Computed values

Formula & Space group & Case & lab value & Method & Remark & Result \\
\hline
Mg1 Pt3 & R-3m, No. 166 & (01-12) surface plane & - & r2SCAN & - & surface energy 1.24 J/m² \\
Hf3 S9 Sc6 Y2 & Cm, No. 8 & - & - & r2SCAN & - & density 5.19 g/cm³; energy above competing phases 132 meV/atom; cohesive energy 5.67 eV/atom; states at Fermi level 0.31 per eV per atom \\
O14 Ta3 Tl3 Zn2 & R-3m, No. 166 & - & - & r2SCAN+rVV10 & - & magnetic moment 0.00 μB per atom \\
Ge1 O4 Ti1 & Cmmm, No. 65 & - & - & r2SCAN+rVV10 & - & shear modulus 133 GPa; Young's modulus 339 GPa \\
Ni1 Si2 U1 & Cmcm, No. 63 & - & saturation moment per atom = 0.28 μB (CeNiSi2 type) & r2SCAN & - & largest atomic moment 2.25 μB; magnetisation 0.00 T; size of the spin polarisation at Fermi level 0.00 %; lead of parallel spins over the best other order -49 meV per magnetic atom \\
SbO(SO4)F & P21/c & - & - & r2SCAN+rVV10 & - & density 4.54 g/cm³; energy above competing phases -42 meV/atom; cohesive energy 4.16 eV/atom \\
Ta3AlC2 MAX phase & - & - & - & r2SCAN+rVV10 & - & formation energy -0.67 eV per atom \\
Au1 Ge7 O48 V16 & P-1, No. 2 & - & - & r2SCAN+U & - & formation energy -2.16 eV per atom \\
orthorhombic YFeO3 & - & - & - & r2SCAN+U & - & bulk modulus 194 GPa \\
Hf24 O64 Po1 Si7 & C2, No. 5 & - & - & r2SCAN & - & density 9.22 g/cm³; cohesive energy 7.35 eV/atom \\
Li6Zn2P & P-3m1 & - & - & r2SCAN & - & shear modulus 29 GPa; Young's modulus 72 GPa \\
Al2 S2 Se1 & Cc, No. 9 & - & - & HSE06 & - & theoretical least direct gap 3.21 eV; theoretical band gap with spin-orbit coupling 3.14 eV \\
HfTi4N5 & I4/m & interstitial H & - & r2SCAN & - & binding energy of one added H atom -2.20 eV; volume that one added H atom takes up 2.9 Å³; change of the cell's net moment with one H atom added 0.00 μB \\
Cr5 Mg1 S8 & I-4m2, No. 119 & - & - & HSE06 & - & theoretical least direct gap 1.72 eV \\
Al2 Ge1 O12 Sb2 Si1 & Cmm2, No. 35 & - & - & G0W0 from r2SCAN & - & theoretical band gap by G0W0 5.21 eV \\
Ag2 Cd1 Cu2 Mg1 Si2 Te8 & P1, No. 1 & - & - & r2SCAN+rVV10 & - & density 5.55 g/cm³; energy above competing phases 14 meV/atom; cohesive energy 3.22 eV/atom \\
Ra4TiO6 & Amm2 & - & - & HSE06 & - & theoretical band gap 3.27 eV \\
K1 Li1 O1 & P6_3/mmc, No. 194 & (10-11) surface plane & - & HSE06, as a correction to r2SCAN & - & ionisation energy by HSE06 at the most stable face 2.62 eV; electron affinity by HSE06 -1.57 eV \\
Al2 S10 Si3 Sr1 & P4/mcc, No. 124 & - & - & r2SCAN+rVV10, for its lowest face & - & surface energy 0.32 J/m²; ionisation energy of the face 4.99 eV \\
Co1 Ni1 Zn1 & P-3m1, No. 164 & - & - & r2SCAN & the magnetic order is undecided & magnetic moment 0.00 μB per atom \\
rocksalt CaO & - & - & - & derived from r2SCAN+rVV10, and from the RPA on the lowest face (on RPBE's orbitals, with r2SCAN+rVV10's relaxation) & - & Griffith toughness by the RPA 0.59 MPa √m \\
La1 Mo1 N1 O5 Sr2 & Cmc2_1, No. 36 & - & - & r2SCAN & - & theoretical band gap 3.35 eV \\
Co1 Mn1 & P4/mmm, No. 123 & - & - & r2SCAN & - & density 7.76 g/cm³; energy above competing phases 46 meV/atom; cohesive energy 4.12 eV/atom; states at Fermi level 0.48 per eV per atom \\
Cs1 La1 O2 & R-3m, No. 166 & - & - & r2SCAN & - & formation energy -2.80 eV per atom \\
Co8NiCu6 & P3m1 & - & - & r2SCAN & - & density 9.14 g/cm³; energy above competing phases 23 meV/atom; cohesive energy 4.37 eV/atom; states at Fermi level 0.61 per eV per atom \\
B1 O3 Tl1 & Pnma, No. 62 & - & - & DD-r2SCANH with spin-orbit coupling & - & theoretical band gap 3.14 eV \\
Co1 Fe1 N2 & I-42d, No. 122 & - & - & r2SCAN & - & largest atomic moment 2.67 μB; magnetisation 0.00 T; size of the spin polarisation at Fermi level 0.00 % \\
CsCl-type RuSi & Pm-3m, No. 221 & - & - & r2SCAN & - & root-mean-square Fermi velocity 11.54 10⁵ m/s; plasma frequency along a 5.69 eV; plasma frequency along b 5.69 eV; plasma frequency along c 5.69 eV \\
Al1 Ba1 Cu4 & Cmmm, No. 65 & - & - & r2SCAN & - & bulk modulus 76 GPa \\
As1 Pt1 Sb1 & Pnma, No. 62 & - & - & r2SCAN & - & formation energy -0.41 eV per atom \\
Ce1 O6 Sr2 Zr1 & P2_1/c, No. 14 & - & - & r2SCAN & - & magnetic moment 0.00 μB per atom \\
LiOH·H2O & Ama2, No. 40 & (1 1 0) surface plane & - & r2SCAN+rVV10 & - & ionization energy 5.90 eV \\